DFT results

a free-standing (111) film of 6 cation layers cut from polar orthorhombic (Pca21) Hf0.5Zr0.5O2 (polar axis c, Hf and Zr in alternate planes, with 1 × (OH⁻ added on the positive face and H⁺ added on the negative face), doped with 2 N for O and 1 O vacancy per 45 Å² cell, dopants in the outermost cation layer at the polarization's positive face) was studied in LDA on r2SCAN+rVV10 geometries (remark: not checked against measurements; includes a lasting rearrangement of the host), where its nitrogen doping energy ΔE for film + NH3 → doped film + H2O equals 2.108 eV per N.
Within DD-PBE0 on HSE06 geometries, Cl on C's site next to vanadium (V, which isn't a vacancy) on Si's site in 4H-SiC in P63mc (4H polytype, charge +3, spin 1/2, on the quasi-cubic site of C and the quasi-cubic site of Si, about Cs symmetry, nucleus: V with 4 C at 1.88 to 2.22 Å, 1 Cl at 2.47 Å and 3 Si at 2.57 to 2.62 Å, part of the defect and with the most spin) is found to have a Voronoi atomic spin population ρ of 0.924 electrons.
Within r2SCAN ΔSCF on r2SCAN+rVV10 geometries, a surface Hf atom (bonded to 6 O, and to O of the adsorbate; 1.3 Å below the adsorbate-free surface's top heavy atom) beside intact adsorbed H2O2 on clean m-HfO2(-111) (adsorbed at an areal density of 0.76/nm²) (remark: its lab check passed, but had no case like this; its calibration, in a metal, may not carry over; at best metastable, as a reacted form is lower; less sure for a transition metal in a compound) is found to have a Hf 4f7/2 core ionization energy (relative to the vacuum level of the surface with no adsorbate, calibrated using one experimental peak) of 21.59 eV.
wurtzite-type Al0.75Sc0.25N containing Hf at 6.25% of cation sites and charge-balancing cation vacancies at 2.08% of cation sites ((0001) layer biaxially strained by -2%, one Al32Sc12Hf3N48 quasirandom cell, no configurational averaging) was studied in LDA (remark: the same calculation in HSE06 missed its lab check), where its calculated E_g (counting any defect levels) equals 2.45 eV.
The reaction NH3(g) → NH2* + H* (dissociative adsorption) at the two atoms of the upper terrace's last dimer (bare Si and bare Si) on clean 2×1-reconstructed Si(001) surface containing rebonded SB steps (4.73 nm² surface cell) was studied in r2SCAN+rVV10 (remark: the steps were kept buckled, though a level form with spins is lower in some methods), where its TS distance between the N and Si atoms that become bonded equals 1.85 angstrom, its TS distance between the H and Si atoms that become bonded equals 1.81 angstrom, its TS bond length of the N–H bond that is cleaved equals 1.42 angstrom and its lower bound on the TS imaginary frequency equals 1412 cm-1.
Within r2SCAN+rVV10, a free-standing (101) film of 6 cation layers cut from tetragonal (P42/nmc) ZrO2 (indexed on a 3.6 × 3.6 × 5.2 Å cell, with 2 H2O taken up on each face, doped with 1 La for Zr and 1 interstitial H per 45 Å² cell, dopants in the second cation layer) (remark: not checked against measurements; sensitive to the arrangement of H) is found to have a change in E_vac(dopant side) − E_vac(far side) due to doping of 0.04 eV.
Within RPBE on rescaled rev-vdW-DF2 geometries, one germanium atom incorporated on the silicon sublattice of ScSi at 0.4 Å below the scandium-terminated (010) face (axes c < a < b) (remark: the same calculation in rev-vdW-DF2 missed its lab check on pure metals; run without spin, though it may be magnetic; reference state: run without spin, though it may be magnetic) is found to have an impurity segregation energy, E(this site) − E(same site type 5.4 Å deep) of -0.15 eV.
Within HSE06, I on Te's site in 2H-MoTe2 in P63/mmc (remark: this method missed its lab check) is found to have a highest stable defect charge state of 1 e and a lowest stable charge state of -1 e.